First-principles data

With DFT-PBE, we obtain for TaW4 (#12) (-1.2% biaxial strain in the (001) plane) a N(E) within ~0.2 eV of E_F of 0.376 states/eV per atom, an E_strain of 7.343 meV/atom and a half-trace of the in-plane stress tensor (compression negative) of -6.056 GPa.
Calculations on ZrTaN2 (#187) (at 2 GPa) with PET-MAD-S 1.6 (machine-learned potential) yield an average volume per atom of 11.1 A^3/atom.
With DFT-PBEsol, we obtain for Sr3VMnO8 (#160) (+1% biaxial strain in the (0001) plane) an a of 5.591 angstrom, a c-axis lattice parameter of 19.98 angstrom, a D_calc of 4.575 g/cm^3, a mean nearest-neighbor separation of 1.873 angstrom, a shortest center-to-vertex distance in the V coordination polyhedron of 1.691 angstrom and a longest V bond length in the first coordination shell of 1.717 angstrom.
With DFT (LDA), we obtain for YInGa2Al2As6 (#8) an average volume per atom of 24.6 A^3/atom.